NiAs-type platinum monobismuthide (P63/mmc, hexagonal); DFT (LDA); a 4.337 Å; cell parameter along the c axis 5.465 Å; crystallographic density Dx 15.08 g/cm³; average nearest-neighbor distance 2.792 Å; minimum interatomic distance 2.732 Å [lab value: a = 4.315, c = 5.49 Å (NiAs type, powder, 298 K, X-ray diffraction)]
CaCu4Pt (P-6m2); revPBE; calculated band gap 0.00 eV
W2NiCuAl4 (P4/mmm, tetragonal), neutral vacancy on the nickel sublattice, supercell size: 32 atoms; DFT-PBEsol; mean radial displacement of the defect's first coordination shell (positive outward) 0.000 Å; maximum host-atom displacement 0.008 Å
Bi3SbS2Te3Se (Cm, monoclinic); r2SCAN+D3(BJ); direction-averaged hole mass mh (harmonic mean) 0.157 m_e; enthalpy of mixing ΔH_mix from the Cm end members Bi3SbS2Te4 and Bi3SbS2Se4 7.848 meV atom⁻¹
silver arsenide (Ag3As) (P63cm, hexagonal); PET-OMat-S (machine-learned potential); G_VRH 13.67 GPa; Hill-averaged Young's modulus 38.70 GPa; elastic constant C11 96.55 GPa; elastic constant C12 66.93 GPa; elastic constant C13 60.87 GPa; elastic constant C33 115.9 GPa
ordered Ge0.5Si0.5O2 (Pmn21, orthorhombic), (100) slab, 5.6 Å thin film; DFT-PBEsol; ionization potential (IP) 8.02 eV
Mg4SO3 (Pm-3m); mBJ; calculated band gap 5.39 eV
Ga4P3N (P-43m); DFT-PBEsol; crystallographic density Dx 4.547 g/cm³; average nearest-neighbor distance 2.154 Å; a 5.203 Å; mean nearest-neighbour (NN) distance of phosphorus for a coordination number of 4 2.329 Å; mean nearest-neighbour (NN) distance of nitrogen for a coordination number of 4 2.049 Å
Bi3SbTe6 (Cm, monoclinic); PBE+D3(BJ); E_f -0.20 eV/atom
Au3Bi (Pmmn, orthorhombic), (100) slab, 4.6 Å thin film; PBE+D4 (remark: doubtful: it includes the strain energy of another functional's geometry); surface energy σ 1.10 J m⁻²
Zr3CN (R-3), neutral C interstitial, 30-atom cell, from the pure elements; r2SCAN+D3(BJ)-ATM; defect formation enthalpy ΔHf -1.75 eV
BaHgO2 (R-3m, rhombohedral); PBE+D3(BJ) (remark: doubtful: it includes the strain energy of another functional's geometry); E_f -1.67 eV/atom
C49 zirconium disilicide, germanium-on-silicon substitution (next to 4 Si and 4 Zr), Ge doping level: 25%; DFT-r2SCAN; a 3.720 Å; b-axis length 14.96 Å; cell parameter along the c axis 3.694 Å; average of the 8 shortest interatomic distances from the doping site 2.740 Å; volume change per atom 2.241 %
ordered Cd0.2Zn0.8Se (R3m, rhombohedral), antimony-on-selenium substitution (site 3 of 5), Sb doping level: 20%; RPBE (remark: doubtful); M_tot per cell 0.184 Bohr magnetons; maximum spin magnetic moment on a single atom 0.135 Bohr magnetons
3R-calcium disilicide (R-3m, rhombohedral), nickel-on-silicon substitution, biaxial ε∥ = -1.2% on (0001), doping level 1/32; DFT-PBEsol; a 3.764 Å; cell parameter along the c axis 15.70 Å; average of the 3 shortest interatomic distances from the doping site 2.245 Å; volume change per atom -0.315 %
Sn4C3Ge (R3m, rhombohedral), (11-20) slab, 9.4 Å thin film; PBE+D3(BJ) (remark: doubtful: it includes the strain energy of another functional's geometry); surface energy σ 1.15 J m⁻²